DFT results

formula, functional, remark, result, experimental value
"PtSi(101) [Pnma] on top of LaSeF(10-12) [P63/mmc], lattice match 2", r2SCAN+rVV10 with HSE06 band edges, this method failed a lab check: a barrier's change between two metals on one substrate, n-type SBH 0.603 eV; p-type SBH 1.84 eV, -
Mo2N(001) [I41/amd] on top of CdSe(100) [F-43m], r2SCAN+rVV10 with HSE06 band edges, this method failed a lab check: a barrier's change between two metals on one substrate, n-type SBH 0.277 eV; p-type SBH 1.11 eV, -
P63/mmc Ho(10-11) on P63/m Si3N4(10-10), r2SCAN+rVV10 with HSE06 band edges, this method failed a lab check: a barrier's change between two metals on one substrate; 4f levels left out, n-type SBH 3.12 eV; p-type SBH 2.67 eV, -
NbN(100) [Fm-3m] on top of Li2AgSb(100) [F-43m], r2SCAN+rVV10 with HSE06 band edges, this method failed a lab check: a barrier's change between two metals on one substrate, n-type SBH 0.744 eV; p-type SBH -0.0792 eV, -
LaB6(111) [Pm-3m] on top of Tl2BeF4(100) [Pnma], r2SCAN+rVV10 with HSE06 band edges, this method failed a lab check: a barrier's change between two metals on one substrate, n-type SBH 1.38 eV; p-type SBH 3.69 eV, -
1L WS2/Sn(101), r2SCAN+rVV10 with HSE06 band edges, "this method failed a lab check: a barrier's change between two contacts, against spectra", n-type SBH 0.506 eV; p-type SBH 1.56 eV, -
"Au(110) [Fm-3m] on top of K2S3(100) [Cmc21], lattice match 2", r2SCAN+rVV10 with HSE06 band edges, this method failed a lab check: a barrier's change between two metals on one substrate, n-type SBH 1.12 eV; p-type SBH 1.25 eV, -
"Pd2B(010) [Pnnm] on top of Ba5Sb4(201) [Cmce], lattice match 3", r2SCAN+rVV10 with HSE06 band edges, this method failed a lab check: a barrier's change between two metals on one substrate, n-type SBH 0.391 eV; p-type SBH 0.323 eV, -
Ti3AlC(100) [Pm-3m] on top of PbZrO3(001) [Pbam], r2SCAN+rVV10 with HSE06 band edges, this method failed a lab check: a barrier's change between two metals on one substrate, n-type SBH 0.396 eV; p-type SBH 3.14 eV, -
ZrTe3(001) [P21/m] on top of RbPrSe2(10-14) [R-3m], r2SCAN+rVV10 with HSE06 band edges, this method failed a lab check: a barrier's change between two metals on one substrate; 4f levels left out, n-type SBH 2.25 eV; p-type SBH 0.269 eV, -
monolayer HfS2 on VSe2, r2SCAN+rVV10 with HSE06 band edges, "this method failed a lab check: a barrier's change between two contacts, against spectra", n-type SBH 0.392 eV; p-type SBH 1.66 eV, -
Pm-3m MgPd(100) on P63mc CdS(11-20), r2SCAN+rVV10 with HSE06 band edges, this method failed a lab check: a barrier's change between two metals on one substrate, n-type SBH 0.356 eV; p-type SBH 1.84 eV, -
1L WSSe (S side down)/Tl(0001), r2SCAN+rVV10 with HSE06 band edges, "this method failed a lab check: a barrier's change between two contacts, against spectra", n-type SBH 0.208 eV; p-type SBH 1.72 eV, -
PdCoO2/GaAs(110) interface, r2SCAN with HSE06 band edges, this method failed a lab check: a barrier's change between two contacts on one III–V crystal; this method failed a lab check: a barrier's change between two nitrides or other such compounds on Si or Ge, n-type SBH 0.246 eV; p-type SBH 0.980 eV, -
Pm-3m MgAu(111) on C2/c LaNbO4(22-1), r2SCAN+rVV10 with HSE06 band edges, this method failed a lab check: a barrier's change between two metals on one substrate, n-type SBH 0.552 eV; p-type SBH 4.71 eV, -
Au(111) [Fm-3m] on top of OsP2(001) [Pnnm], r2SCAN+rVV10 with HSE06 band edges, this method failed a lab check: a barrier's change between two metals on one substrate, n-type SBH 0.819 eV; p-type SBH 0.557 eV, -
HoRh(110) [Pm-3m] on top of AlAs(110) [F-43m], r2SCAN+rVV10 with HSE06 band edges, this method failed a lab check: a barrier's change between two metals on one substrate; 4f levels left out, n-type SBH 0.623 eV; p-type SBH 1.36 eV, -
Au(111) on TiO2(110) (brookite structure), r2SCAN+rVV10 with HSE06 band edges, -, n-type SBH 0.590 eV, "Au on TiO2: Schottky barrier for electrons 0.95 eV (298 K, 35 nm sputtered Au, in air, barrier raised by adsorbed oxygen, current-voltage)"
Ag3Sn(001) [Pmmn] on top of MgTa2O6(100) [P42/mnm], r2SCAN+rVV10 with HSE06 band edges, this method failed a lab check: a barrier's change between two metals on one substrate, n-type SBH 0.261 eV; p-type SBH 4.18 eV, -
Au(111) [Fm-3m] on top of MgTi2O5(001) [Cmcm], r2SCAN+rVV10 with HSE06 band edges, this method failed a lab check: a barrier's change between two metals on one substrate, n-type SBH 2.21 eV; p-type SBH 2.24 eV, -
Ti/CdZnTe2(001) interface, r2SCAN with HSE06 band edges, this method failed a lab check: a barrier's change between two contacts on one III–V crystal; this method failed a lab check: a barrier's change between two nitrides or other such compounds on Si or Ge, n-type SBH 0.895 eV; p-type SBH 0.582 eV, -
PtCoO2(0001) [R-3m] on top of BeAl2O4(010) [Pnma], r2SCAN+rVV10 with HSE06 band edges, this method failed a lab check: a barrier's change between two metals on one substrate, n-type SBH 4.91 eV; p-type SBH 3.49 eV, -
Fm-3m Ag(100) on Ima2 Sr2In2O5(100), r2SCAN+rVV10 with HSE06 band edges, this method failed a lab check: a barrier's change between two metals on one substrate, n-type SBH 1.87 eV; p-type SBH 0.425 eV, -
Ta2GaC(0001) [P63/mmc] on top of CaTiO3(100) [Pnma], r2SCAN+rVV10 with HSE06 band edges, this method failed a lab check: a barrier's change between two metals on one substrate, n-type SBH 0.114 eV; p-type SBH 3.81 eV, -